Simulation summary

We ran HSE06 on r2SCAN geometries on an In atom (bonded to 5 O at 2.07 to 2.37 Å) in InGaZnO4 in the amorphous state (non-defective cell, melt-quench realization 3) (remark: such values missed their lab check, which had only other elements; a learned potential made the glass) and found that its ¹¹⁵In nuclear quadrupole coupling constant (C_Q) is 166 MHz. We ran RPBE//rev-vdW-DF2 on C2H5/Co(0001) (A = 0.85 nm²) (remark: not checked against measurements) and found that its average formation energy per adsorbate at a coverage of 9.4 nm⁻², relative to gas-phase CH4 and H2 is 3.00 eV. We ran G0W0@r2SCAN + r2SCAN relaxation energies on Ti_Li in ferroelectric LiO3Ta (R3c) (remark: less sure for a partly filled d or f shell; a charge may not be stable; the host's gap is unsure; a doubtful quasiparticle; not converged with the cell's size; not checked against measurements) and found that its transition level ε(0/1-) measured from the VBM is 5.35 eV. We ran r2SCAN + harmonic transition-state theory on a regular In-O bond near the interface of amorphous Al2O3 on amorphous InGaZnO4 (3.3 Å into the amorphous InGaZnO4 from interface 2, total charge 0, reaction: In-O + NH3 → In-NH2 + H-O) (remark: one path at one site in one model; only H's modes are counted; no tunnelling; not checked against measurements) and found that its kH/kD for the forward reaction at 125 °C is 1.7, its kH/kD for the forward reaction at 400 °C is 1.5, its factor by which the reverse reaction is faster with hydrogen than with deuterium at 125 °C is 1.2 and its factor by which the reverse reaction is faster with hydrogen than with deuterium at 400 °C is 1.2. We ran B2GP-PLYP-D3(BJ)//ωB97X-D3(BJ) on the gas-phase dissociative ionization e⁻ + Ni(dmamp) → Ni⁺ + dmamp + 2 e⁻ (dmamp: 1-dimethylamino-2-methyl-2-propoxo) (remark: not checked against measurements; the double hybrid and the other functionals disagree; spin-contaminated; an electronic state is unsure) and found that its reaction threshold energy from thermochemistry at 0 K is 10.44 eV. When the gas-phase reaction Sc(MeCp)3 → Sc(MeCp)2 + MeCp is calculated with a collision-limit estimate on CCSD(T)//PBE0-D3(BJ) with Lindemann falloff (remark: not checked against measurements), the upper bound on the rate constant as log10(k/s⁻¹), 300 °C, 100 Pa N2 is -7.7. When the reactant complex of the gas-phase reaction Al(CH3CH(CH3)O)(CH3)2 + Si(OH)(CH3)(OSiH3)2 → Al(OSi(CH3)(OSiH3)2)(CH3CH(CH3)O)(CH3) + CH4 (singlet; second reactant: a molecular model of a silanol beside a methyl; surface modeled: a low-k organosilicate) is calculated with ωB97M-V//ωB97X-D3(BJ) (remark: not checked against measurements), the enthalpy at 298 K with respect to the infinitely separated reactants is -99.1 kJ/mol. When the polar Pca2₁ phase of Hf0.25Zr0.75O2 with 6.25 cat.% Ge (fully relaxed (zero stress), one Zr23Hf7Ge2O64 SQS realization, single ferroelectric domain, Voigt axes 1 ∥ long lattice vector and 3 ∥ P counted from fluorite) is calculated with DFT (PBEsol) (remark: not checked against measurements), the piezoelectric tensor component d33 is -2.3 pm/V, the piezoelectric tensor component d31 is -5.6 pm/V, the piezoelectric tensor component d32 is -2.5 pm/V, the piezoelectric tensor component d15 is -6.2 pm/V, the piezoelectric tensor component d24 is 12.8 pm/V and the thin-film piezoelectric coefficient d33,f along c, substrate-clamped is -4.61 pm/V. We ran r2SCAN+rVV10 on rutile TiO2 ((100) film at +2% biaxial strain, space group Pnn2, the ideal rutile cell's axes) (remark: this method missed its lab check; functionals disagree on how polar it is; the cell is polar, so this may be a frozen ferroelectric's response; r2SCAN+rVV10 missed a lab check of how strain shifts anatase's soft mode; undoped rutile TiO2 comes out much too soft) and found that its frequency of the soft mode polarized along a is 118 1/cm, its soft-mode frequency along the b axis is 88 1/cm, its soft phonon frequency for polarization along c is 114 1/cm, its fractional soft-mode contribution to ε_ion along a is 0.99, its soft-mode fraction of the ionic dielectric constant along b is 0.99 and its relative weight of the soft mode in the phonon part of the permittivity (E ∥ c) is 1. We ran ωB97M-V without VV10//ωB97X-D3(BJ) on gaseous TiCpH2 (name: (cyclopentadienyl)dihydridotitanium) and found that its μ_tot is 2.03 D. When A7 P (R-3m) (relaxed using the r2SCAN functional) is calculated with LAK + Boltzmann transport with a constant mean free path (remark: the same calculation in r2SCAN missed its lab check; without dispersion, so weakly bound layers or chains may lie too far apart; the mean Hall coefficient's sign depends on the scattering that is assumed), the weak-field ordinary Hall coefficient at 295 K with the magnetic field along the a axis is 27.5 ×10⁻¹⁰ m³/C, the weak-field ordinary Hall constant at 295 K for a c-axis field (positive if hole-like) is -7.58 ×10⁻¹⁰ m³/C and the ordinary Hall coefficient R0 in the weak-field limit at 295 K, averaged over directions (negative for electron-like carriers) is 15.8 ×10⁻¹⁰ m³/C. We ran optB88-vdW//r2SCAN+rVV10 on the reaction O-H* + BuCN → O-(BuCN·H)* (BuCN = pentanenitrile) on amorphous SiO2 with 4.1 OH per nm² (1.45 nm² cell) (remark: not checked against measurements; one patch of a glass that a learned potential made; the slab has a lower form) and found that its reaction energy from the separated reactants to the adsorbed products is -0.46 eV. We ran r2SCAN meta-GGA on V replacing Ru at the I1 fault, (0001) plane, in hexagonal Ru (P63/mmc) (remark: this method missed its lab check; the reference site may not be converged) and found that its change in fault energy per 1% of sites, estimated for a dilute random solid solution is -3.7 mJ/m². We ran RPBE on r2SCAN geometries on Cu-for-Ti substitution in amorphous Ti42C17N41 (averaged over the different sites) (remark: not checked against measurements; a learned potential made the glass; some hops differ from the host atom's; sites were chosen for an easy hop of the host's atom) and found that its attractive interaction energy with a neighbouring Ti vacancy (negative if repulsive) is 0.40 eV. When V_N in orthorhombic N2OSi2 (Cmc21) (charge +2, spin 1/2, about C1 symmetry, nucleus: N with 3 Si at 1.68 to 1.75 Å, 3.21 Å from the atom with the most spin) is calculated with r2SCAN on HSE06 geometries (remark: this charge is never the stable one; in a test radical the isotropic part was over 25% off the all-electron value), the a_iso(¹⁴N) is 12.9 MHz and the axial part b of the ¹⁴N hyperfine interaction (A∥ = a_iso + 2b) is 5.25 MHz. When the reaction H2O2 + GeHF(SiH3)2 → H2O + GeHF(SiH3)(OSiH3) in aqueous solution (undissociated solutes at 1 mol L⁻¹ in pure water, no explicit solvent molecules) is calculated with PBE0-D3(BJ)/SMD//B3LYP-D4 (remark: checked against only a few measurements), the Gibbs free energy change for the reaction at 25 °C is -422.8 kJ/mol. We ran r2SCAN on HSE06 geometries on a vacancy of Ge next to a vacancy of O in rutile GeO2 (P42/mnm) (charge -1, spin 1/2, about Cs symmetry, nucleus: Ge with 6 O at 1.87 to 1.90 Å, 1.9 Å from the atom with the most spin) and found that its e²qQ/h of ⁷³Ge is 11.2 MHz and its Voronoi atomic spin population ρ is -0.009 electrons. We ran r2SCAN+rVV10 on a polar o-phase (Pca21) Hf0.5Zr0.5O2 (001) film with 6 layers of metal ions and vacuum on both sides (4 H2O adsorbed per side and 1 H⁺ moved to the negative side from the positive side for every 26 Å², alternately stacked Hf and Zr planes, polar direction parallel to c) (remark: the same calculation in HSE06 missed its lab check; some molecules are loosely bound and turn easily; sensitive to the arrangement of H; the k-mesh can miss a band edge) and found that its bulk-referenced IP on the positive side of the polarization is 6.57 eV and its bulk-referenced ionization potential of the negatively polarized surface is 6.72 eV. When the reaction O-H* + Ru(EtCp)2 → O-Ru(EtCp)* + EtCpH (Ru(EtCp)2 = bis(ethylcyclopentadienyl)ruthenium) on OH-covered Cu2O(100) (5.6 bridging OH per nm²), a model for native Cu oxide (supercell area of 1.43 nm²) is calculated with r2SCAN+rVV10, the H–C separation at the saddle point for the bond that forms is 1.35 Å, the Ru–O separation at the saddle point for the bond that forms is 2.21 Å, the O–H separation at the saddle point for the bond that breaks is 1.25 Å and the lower bound for the imaginary normal-mode frequency of the first-order saddle point is 1175 1/cm. When In substituting for W at the unstable stacking fault for 1/2[11-1] slip on (112) in cubic W (Im-3m) is calculated with r2SCAN meta-GGA (remark: not checked against measurements), the E_seg at the site nearest the fault plane, negative for binding is -1.008 eV. We ran optB88-vdW//rev-vdW-DF2 on the reaction CH3CHCH2* → CH3CHCH* + H* on Mo(321) (remark: the same calculation in rev-vdW-DF2 missed its lab check) and found that its activation energy from the adsorbed reactant is 0.75 eV and its apparent activation barrier, referenced to the gas-phase reactant is -0.92 eV. We ran HSE06 hybrid DFT on an adatom of Sn on free-standing puckered monolayer SnS (remark: such values missed their lab check) and found that its transition level ε(2+/1+) measured from the VBM is 0.89 eV, its transition level ε(2+/1+) measured down from the CBM is 1.34 eV, its defect level ε(+2/+1) with respect to the vacuum level is -4.32 eV, its transition level ε(1+/0) measured from the VBM is 1.08 eV, its transition level ε(1+/0) measured down from the CBM is 1.15 eV and its defect level ε(+1/0) with respect to the vacuum level is -4.13 eV. When the reaction Ti(CH3CH(CH3)O)3(NH2)* → Ti(CH3CH(CH3)OH)(CH3CH(CH3)O)2(NH)* on N/Ti-terminated TiN(100) is calculated with harmonic transition-state theory on rev-vdW-DF2 (remark: this method missed its lab check on barriers; no saddle, and the path may rise further), the log10 of the forward rate coefficient in s⁻¹ at 200 °C is -3.4, the log10 of the forward rate coefficient in s⁻¹ at 300 °C is -0.4, the log10 of the forward rate coefficient in s⁻¹ at 400 °C is 1.7 and the log10(k_rev/s⁻¹) at 300 °C is 13.0. When an ordered monolayer of the carboxylic acid C13H10O2 (R-COOH → RCOO* + H*, R = biphenyl-4-yl, H* on a surface anion) on clean monoclinic HfO2(-111) (1-molecule cell, 2.29 molecules/nm²) is calculated with optB88-vdW on rev-vdW-DF2 geometries (remark: not checked against measurements), the reaction energy per molecule relative to the uncoated surface and gas-phase molecules (negative = favorable) is -3.41 eV. We ran DFT (PBEsol) on vacancy-assisted diffusion of substitutional Mg on Cu sites in cubic Cu (Fm-3m) (path: the lowest for long-range travel) (remark: this method missed its lab check) and found that its lowest eigenvalue of the saddle-point elastic dipole tensor relative to the orientation-averaged ground state (positive for lattice expansion) is -1.6 eV, its intermediate principal component of the activation elastic dipole, saddle point minus orientation-averaged ground state (positive if it expands the crystal) is 0.3 eV and its ΔP_max, largest principal elastic dipole of the transition state after subtracting the orientation-averaged ground-state dipole (positive for dilatation of the crystal) is 6.0 eV. We ran rev-vdW-DF2 on Al(Me-amd)(C2H5)* on mixed Al/Sc-terminated Al3Sc(111) (Me-amd: N,N'-dimethylacetamidinate) (remark: this method missed its lab check) and found that its formation energy referenced to solid Al and gas-phase CH4, NH3 and H2 is 3.48 eV. When B2H6 on rutile-phase SnO2(110) bearing 4.7 singly coordinated OH and 4.7 bridging OH per nm² (molecular adsorption, coverage 0.78 nm⁻²) is calculated with r2SCAN+rVV10, the deformation energy of the substrate is 0.01 eV, the deformation energy of the adsorbate is 0.00 eV, the interaction energy of the deformed adsorbate and surface is -0.31 eV and the non-local van der Waals contribution to the adsorption energy is -0.17 eV. When solid Zn(C8H11N2)(tBu) (C8H11N2 has SMILES CC(C)N=Cc1ccc[n-]1) (molecular solid crystallizing in P21/c, primitive cell containing 4 formula units) is calculated with PBE0-D4//rev-vdW-DF2 (remark: the same calculation in rev-vdW-DF2 missed its lab check on differences between like compounds), the energy of sublimation in the static-lattice approximation is 105.8 kJ/mol, the estimated sublimation enthalpy ΔH_sub at 298 K (static ΔE_sub − 2RT) is 100.8 kJ/mol and the D4 term of the sublimation energy excluding zero-point and thermal effects is 108.2 kJ/mol. We ran RPBE + dilute-defect thermodynamics on V_Ti in orthorhombic Al2Ti (Cmmm) (in the setting with a < b) (remark: not checked against measurements) and found that its low-temperature effective formation energy at exact stoichiometry is 1.22 eV. When polar orthorhombic ZrO2 (space group 29) with cation-site Gd at 6.25% and compensating O vacancies on 1.56% of the O sublattice (film orientation (111), biaxial strain +1%, alloy model: one Zr30Gd2O63 SQS, domain state: single, tensor axes: 1 = long axis, 3 = P direction from the fluorite reference) is calculated with r2SCAN meta-GGA (remark: not checked against measurements), the piezoelectric charge constant d33,f of a clamped film, perpendicular to the film plane is 0.06 pm/V. When Ti(C6H6)2* → Ti(C6H6)* + C6H6* on Si-terminated C54-TiSi2(111) is calculated with rev-vdW-DF2 (remark: this method puts whole depositions too far uphill), the reaction energy with each species adsorbed separately is -1.50 eV. When the isolated neutral Zn–Lu diatomic system (state: lowest found, ratio: interaction energy / unscreened nuclear repulsion energy) is calculated with scalar-relativistic r2SCAN (remark: not checked against measurements), the screening function at an interatomic distance of 0.35 Å is 0.0863, the screening function at an interatomic distance of 0.4 Å is 0.0663, the screening function at an interatomic distance of 0.45 Å is 0.0519, the screening function at an interatomic distance of 0.5 Å is 0.0413, the screening function at an interatomic distance of 0.6 Å is 0.0266 and the screening function at an interatomic distance of 0.7 Å is 0.0169.